Simulation summary

## As2SeS2, sheet
DFT-PBEsol results
remark: doubtful: it includes the strain energy of another functional's geometry
mixing enthalpy ΔH_mix with respect to As2S3 and As2Se3 in the same 2D structure: 7.837 meV per atom